First-principles data

Compound	Symmetry	System	Functional	Remark	Seebeck coefficient at 300 K (doping 1e+18 per cm³) [μV/K]	Seebeck coefficient at 300 K (doping 1e+19 per cm³) [μV/K]	Seebeck coefficient at 300 K (doping 1e+20 per cm³) [μV/K]	Seebeck coefficient at 300 K (doping 1e+21 per cm³) [μV/K]
NaPt$_3$O$_4$	Pm-3n	p-type carriers	r²SCAN + SOC	The undoped crystal's own electrons and holes change the coefficient by 10 μV/K or more up to 10²¹ per cm³ at 300 K, up to 10²¹ at 600 K and up to 10²¹ at 900 K, and the second set's often at heavier doping and lower temperature too. Those values hang on the overlap, and on giving electrons and holes the same relaxation time. r2SCAN can close a real gap	4	4	3	1